DFT results

Crystal; Symmetry; Functional; Result
tetragonal NOTi2; P4/mmm, no. 123; r²SCAN; "imaginary part of the dielectric constant due to interband transitions at 3 eV 2.0; imaginary part of the dielectric constant due to interband transitions at 5 eV 2.9"
orthorhombic Mg3NbRh4; Pmmm, no. 47; r²SCAN; "imaginary part of the dielectric constant due to interband transitions at 3 eV 19; imaginary part of the dielectric constant due to interband transitions at 5 eV 8.5"
tetragonal AuCu3Pd12; P4/mmm, no. 123; r²SCAN; "imaginary part of the dielectric constant due to interband transitions at 3 eV 9.3; imaginary part of the dielectric constant due to interband transitions at 5 eV 5.3"
tetragonal Al3MgPd4Sr2; P-4m2, no. 115; r²SCAN; "imaginary part of the dielectric constant due to interband transitions at 0.5 eV 90; imaginary part of the dielectric constant due to interband transitions at 0.75 eV 45; imaginary part of the dielectric constant due to interband transitions at 1 eV 39; imaginary part of the dielectric constant due to interband transitions at 1.25 eV 27; imaginary part of the dielectric constant due to interband transitions at 1.5 eV 18; imaginary part of the dielectric constant due to interband transitions at 2 eV 9.7"
tetragonal AsPd8; I4/mmm, no. 139; r²SCAN; "imaginary part of the dielectric constant due to interband transitions at 3 eV 10; imaginary part of the dielectric constant due to interband transitions at 5 eV 5.3"
orthorhombic AuCdYb; Pnma, no. 62; r²SCAN; "imaginary part of the dielectric constant due to interband transitions at 3 eV 7.7; imaginary part of the dielectric constant due to interband transitions at 5 eV 4.2"
tetragonal CaPd2Si2; I4/mmm, no. 139; r²SCAN; "imaginary part of the dielectric constant due to interband transitions at 0.5 eV 53; imaginary part of the dielectric constant due to interband transitions at 0.75 eV 40; imaginary part of the dielectric constant due to interband transitions at 1 eV 30; imaginary part of the dielectric constant due to interband transitions at 1.25 eV 21; imaginary part of the dielectric constant due to interband transitions at 1.5 eV 17; imaginary part of the dielectric constant due to interband transitions at 2 eV 9.8"
orthorhombic BCa2Ir2; Immm, no. 71; r²SCAN; "imaginary part of the dielectric constant due to interband transitions at 0.5 eV 44; imaginary part of the dielectric constant due to interband transitions at 0.75 eV 19; imaginary part of the dielectric constant due to interband transitions at 1 eV 16; imaginary part of the dielectric constant due to interband transitions at 1.25 eV 12; imaginary part of the dielectric constant due to interband transitions at 1.5 eV 9.9; imaginary part of the dielectric constant due to interband transitions at 2 eV 11"
trigonal Mg2Rh3Sn; P-3m1, no. 164; r²SCAN; "imaginary part of the dielectric constant due to interband transitions at 3 eV 9.6; imaginary part of the dielectric constant due to interband transitions at 5 eV 8.4"
tetragonal HfIr3Ti2; P4/mmm, no. 123; r²SCAN; "imaginary part of the dielectric constant due to interband transitions at 3 eV 22; imaginary part of the dielectric constant due to interband transitions at 5 eV 15"
tetragonal FePrSi; P4/nmm, no. 129; r²SCAN; "imaginary part of the dielectric constant due to interband transitions at 3 eV 10; imaginary part of the dielectric constant due to interband transitions at 5 eV 9.6"
cubic Ca3In4Rh4; I-43m, no. 217; r²SCAN; "imaginary part of the dielectric constant due to interband transitions at 0.5 eV 79; imaginary part of the dielectric constant due to interband transitions at 0.75 eV 48; imaginary part of the dielectric constant due to interband transitions at 1 eV 32; imaginary part of the dielectric constant due to interband transitions at 1.25 eV 26; imaginary part of the dielectric constant due to interband transitions at 1.5 eV 26; imaginary part of the dielectric constant due to interband transitions at 2 eV 11"
orthorhombic P2SY3; Immm, no. 71; r²SCAN; "imaginary part of the dielectric constant due to interband transitions at 3 eV 6.8; imaginary part of the dielectric constant due to interband transitions at 5 eV 8.3"
tetragonal Ge2HgLa2; P4/mbm, no. 127; r²SCAN; "imaginary part of the dielectric constant due to interband transitions at 3 eV 13; imaginary part of the dielectric constant due to interband transitions at 5 eV 8.3"
monoclinic PS2SiY4; P2/m, no. 10; r²SCAN; "imaginary part of the dielectric constant due to interband transitions at 3 eV 7.5; imaginary part of the dielectric constant due to interband transitions at 5 eV 6.7"
Au2InBi; R-3m; r²SCAN; "imaginary part of the dielectric constant due to interband transitions at 0.5 eV 62; imaginary part of the dielectric constant due to interband transitions at 0.75 eV 61; imaginary part of the dielectric constant due to interband transitions at 1 eV 45; imaginary part of the dielectric constant due to interband transitions at 1.25 eV 30; imaginary part of the dielectric constant due to interband transitions at 1.5 eV 23; imaginary part of the dielectric constant due to interband transitions at 2 eV 15"
monoclinic Ga2IrZn8; C2/m, no. 12; r²SCAN; "imaginary part of the dielectric constant due to interband transitions at 0.5 eV 62; imaginary part of the dielectric constant due to interband transitions at 0.75 eV 54; imaginary part of the dielectric constant due to interband transitions at 1 eV 43; imaginary part of the dielectric constant due to interband transitions at 1.25 eV 36; imaginary part of the dielectric constant due to interband transitions at 1.5 eV 31; imaginary part of the dielectric constant due to interband transitions at 2 eV 29"
hexagonal Cu2InMg; P63/mmc, no. 194; r²SCAN; "imaginary part of the dielectric constant due to interband transitions at 0.5 eV 41; imaginary part of the dielectric constant due to interband transitions at 0.75 eV 15; imaginary part of the dielectric constant due to interband transitions at 1 eV 12; imaginary part of the dielectric constant due to interband transitions at 1.25 eV 11; imaginary part of the dielectric constant due to interband transitions at 1.5 eV 15; imaginary part of the dielectric constant due to interband transitions at 2 eV 29"
MnRuRhZn; F-43m; r²SCAN; "imaginary part of the dielectric constant due to interband transitions at 0.5 eV 78; imaginary part of the dielectric constant due to interband transitions at 0.75 eV 88; imaginary part of the dielectric constant due to interband transitions at 1 eV 72; imaginary part of the dielectric constant due to interband transitions at 1.25 eV 53; imaginary part of the dielectric constant due to interband transitions at 1.5 eV 36; imaginary part of the dielectric constant due to interband transitions at 2 eV 25"
tetragonal Co2Hf5Pt; I4/mcm, no. 140; r²SCAN; "imaginary part of the dielectric constant due to interband transitions at 0.5 eV 75; imaginary part of the dielectric constant due to interband transitions at 0.75 eV 51; imaginary part of the dielectric constant due to interband transitions at 1 eV 42; imaginary part of the dielectric constant due to interband transitions at 1.25 eV 37; imaginary part of the dielectric constant due to interband transitions at 1.5 eV 31; imaginary part of the dielectric constant due to interband transitions at 2 eV 24"
orthorhombic BaPt; Cmcm, no. 63; r²SCAN; "imaginary part of the dielectric constant due to interband transitions at 0.5 eV 19; imaginary part of the dielectric constant due to interband transitions at 0.75 eV 13; imaginary part of the dielectric constant due to interband transitions at 1 eV 13; imaginary part of the dielectric constant due to interband transitions at 1.25 eV 15; imaginary part of the dielectric constant due to interband transitions at 1.5 eV 18; imaginary part of the dielectric constant due to interband transitions at 2 eV 13"
FeSn2; Fm-3m; r²SCAN; "imaginary part of the dielectric constant due to interband transitions at 3 eV 23; imaginary part of the dielectric constant due to interband transitions at 5 eV 5.4"
monoclinic Al5Zn7; C2/m, no. 12; r²SCAN; "imaginary part of the dielectric constant due to interband transitions at 3 eV 7.8; imaginary part of the dielectric constant due to interband transitions at 5 eV 1.6"
hexagonal BaBiCu; P63/mmc, no. 194; r²SCAN+rVV10; "imaginary part of the dielectric constant due to interband transitions at 0.5 eV 2.3; imaginary part of the dielectric constant due to interband transitions at 0.75 eV 3.4; imaginary part of the dielectric constant due to interband transitions at 1 eV 5.5; imaginary part of the dielectric constant due to interband transitions at 1.25 eV 7.7; imaginary part of the dielectric constant due to interband transitions at 1.5 eV 10; imaginary part of the dielectric constant due to interband transitions at 2 eV 24"
tetragonal Ca2MgNi4P3; P-4m2, no. 115; r²SCAN; "imaginary part of the dielectric constant due to interband transitions at 3 eV 9.0; imaginary part of the dielectric constant due to interband transitions at 5 eV 6.4"
Ag3Au4Al; P4/mmm; r²SCAN; "imaginary part of the dielectric constant due to interband transitions at 0.5 eV 92; imaginary part of the dielectric constant due to interband transitions at 0.75 eV 51; imaginary part of the dielectric constant due to interband transitions at 1 eV 30; imaginary part of the dielectric constant due to interband transitions at 1.25 eV 17; imaginary part of the dielectric constant due to interband transitions at 1.5 eV 17; imaginary part of the dielectric constant due to interband transitions at 2 eV 9.9"
tetragonal OPb2Zr6; P4/mnc, no. 128; r²SCAN; "imaginary part of the dielectric constant due to interband transitions at 0.5 eV 55; imaginary part of the dielectric constant due to interband transitions at 0.75 eV 59; imaginary part of the dielectric constant due to interband transitions at 1 eV 49; imaginary part of the dielectric constant due to interband transitions at 1.25 eV 38; imaginary part of the dielectric constant due to interband transitions at 1.5 eV 28; imaginary part of the dielectric constant due to interband transitions at 2 eV 16"
LaRuB4; Pbam; r²SCAN; "imaginary part of the dielectric constant due to interband transitions at 0.5 eV 20; imaginary part of the dielectric constant due to interband transitions at 0.75 eV 16; imaginary part of the dielectric constant due to interband transitions at 1 eV 15; imaginary part of the dielectric constant due to interband transitions at 1.25 eV 15; imaginary part of the dielectric constant due to interband transitions at 1.5 eV 13; imaginary part of the dielectric constant due to interband transitions at 2 eV 15"
monoclinic C4Ca3Ir; C2/m, no. 12; r²SCAN; "imaginary part of the dielectric constant due to interband transitions at 0.5 eV 7.1; imaginary part of the dielectric constant due to interband transitions at 0.75 eV 3.3; imaginary part of the dielectric constant due to interband transitions at 1 eV 2.9; imaginary part of the dielectric constant due to interband transitions at 1.25 eV 3.5; imaginary part of the dielectric constant due to interband transitions at 1.5 eV 5.1; imaginary part of the dielectric constant due to interband transitions at 2 eV 6.4"
rhombohedral AgSc3Zn8; R3m, no. 160; r²SCAN; "imaginary part of the dielectric constant due to interband transitions at 0.5 eV 105; imaginary part of the dielectric constant due to interband transitions at 0.75 eV 63; imaginary part of the dielectric constant due to interband transitions at 1 eV 51; imaginary part of the dielectric constant due to interband transitions at 1.25 eV 34; imaginary part of the dielectric constant due to interband transitions at 1.5 eV 27; imaginary part of the dielectric constant due to interband transitions at 2 eV 16"
ScTaRu2; Pmma; r²SCAN; "imaginary part of the dielectric constant due to interband transitions at 3 eV 21; imaginary part of the dielectric constant due to interband transitions at 5 eV 16"
orthorhombic Al3Ni2Y5; Cmcm, no. 63; r²SCAN; "imaginary part of the dielectric constant due to interband transitions at 0.5 eV 61; imaginary part of the dielectric constant due to interband transitions at 0.75 eV 50; imaginary part of the dielectric constant due to interband transitions at 1 eV 34; imaginary part of the dielectric constant due to interband transitions at 1.25 eV 30; imaginary part of the dielectric constant due to interband transitions at 1.5 eV 21; imaginary part of the dielectric constant due to interband transitions at 2 eV 16"